HfZrO4 [Pc, monoclinic], nearest-neighbor Ta_Hf–V_O pair, ordered alloy, lowest-energy configuration for each charge state
functional: HSE06
remark: not checked against measurements
transition level above valence band (+1/0): 4.54 eV
pressure coefficient of the transition level's height above the valence band (+1/0): 9 meV/GPa
pressure coefficient of the transition level's depth below the conduction band (+1/0): 2 meV/GPa

monoclinic ZrO2 [P21/c], Sr on Zr's site, charge -1, spin 1/2, about C1 symmetry, nucleus: O with 1 O at 2.09 Å and 4 Zr at 2.20 to 2.44 Å, 2.09 Å from the atom with the most spin
functional: DD-PBE0 on HSE06 geometries
remark: this charge is never the stable one
isotropic ¹⁷O hyperfine coupling a: -75.0 MHz
axial ¹⁷O hyperfine coupling b (A∥ = a + 2b): -67.1 MHz
quadrupole coupling eQVzz/h of ¹⁷O: -6.41 MHz
net spin on the atom (in its Voronoi cell): 0.414 electrons

tetragonal CuAl2 [I4/mcm, tetragonal], suspended (101)-oriented film, 0.75 nm in thickness,, 12-atomic-layer slab, both surfaces Al-terminated, unrelaxed spacing of 0.34 Å to the subsurface Cu layer, ordered F adlayer (4.3 atoms/nm²) on the top surface, T = 300 K, transport along [010]
functional: PBEsol on rescaled r²SCAN geometries
remark: not checked against measurements
ballistic conductance per width: 6.32 G₀/nm
ballistic conductance per cross-sectional area: 0.652 ×10¹⁵ S/m²
ratio to the bulk's ballistic conductance per area: 0.683
ratio to the bulk's conductivity (at the same constant relaxation time): 0.338
ratio to the clean film's ballistic conductance (along the same crystal direction): 0.947

hydroxylated α-Al2O3(0001), with 15.3 bridging OH per nm², reaction O-SiHCl2* + H2O → O-SiHCl(OH)* + HCl (co-reactant's ligand exchange; following O-H* + SiHCl3 → O-SiHCl2* + HCl; the grafted Si is bonded to one O of the surface), 1.37 nm² cell
functional: r²SCAN+rVV10
zero-point correction to the activation barrier (from the adsorbed state): 0.00 eV
zero-point correction to the transition-state energy (relative to the separated reactants): 0.09 eV
zero-point correction to the adsorption energy before reaction: 0.09 eV
zero-point correction to the reaction energy (from the separated reactants to the separated products): -0.02 eV

non-crystalline Ga-Zn oxide of metal composition Ga:Zn = 1:2, Ga atom (bonded to 4 O; 2.50 Å from the defect) at interstitial H (charge -1; as H on metal; nearest metals Zn at 1.6 Å, Zn at 1.7 Å, Ga at 2.5 Å, Zn at 2.9 Å and Zn at 2.9 Å)
functional: r2SCAN
remark: not checked against measurements; a learned potential made the glass; usually not the lowest form at this charge; includes a lasting rearrangement of the glass; without the cell's charged background, about 0.2 eV higher per unit of positive charge; with the core hole its sign may differ
initial-state Ga 1s binding-energy shift (relative to its element's mean in the defect-free film): 0.04 eV
initial-state Ga 1s binding-energy shift (relative to the same atom without the defect): 0.39 eV

tetragonal (P42/nmc) ZrO2 with La on 3.12% of the cation sites and H on 1.56% of the anion sites, stress-free, one quasi-random Zr31LaO63H cell
functional: PBEsol
remark: not checked against measurements
mean optical permittivity: 5.58

tetragonal rutile SnO2, vanadium substituting for Sn, charge 0, spin 1/2, about D2h symmetry, nucleus: Sn with 6 O at 2.05 to 2.08 Å, 3.17 Å from the atom with the most spin, mean of 2 alike
functional: HSE06
net spin on the atom (in its Voronoi cell): 0.008 electrons
net s spin on the atom (in its PAW sphere): 0.009 electrons
net p spin on the atom (in its PAW sphere): 0.004 electrons
net d spin on the atom (in its PAW sphere): 0.001 electrons

surface step Mo(N(CH3)2)2(a) → Mo(N(CH3)2)(a) + N(CH3)2(a) over the Si-terminated (110) surface of Mo5Si3
functional: harmonic transition-state theory on r²SCAN+rVV10//rev-vdW-DF2
remark: the same calculation in rev-vdW-DF2 missed its lab check on barriers
log10 of the forward rate constant in s⁻¹ (200 °C): 7.8
log10 of the forward rate constant in s⁻¹ (300 °C): 8.9
log10 of the forward rate constant in s⁻¹ (400 °C): 9.6
log10 of the backward rate constant in s⁻¹ (300 °C, per site at unit coverages): 4.5